DFT results

At the r²SCAN+SOC level, CsCl-type RhGa (r²SCAN geometry) shows a mean Fermi velocity of 8.08 ×10⁵ m/s.

According to r²SCAN+SOC, LuMo6Se8 Chevrel phase (r²SCAN geometry) has a mean Fermi velocity of 1.59 ×10⁵ m/s.

According to LAK, rock-salt lutetium monosulfide [#225] (r²SCAN geometry) has a mean Fermi velocity of 10.5 ×10⁵ m/s.

At the r²SCAN+SOC level, Ni2AuSn4 [#166] (r²SCAN geometry) shows a mean Fermi velocity of 8.73 ×10⁵ m/s.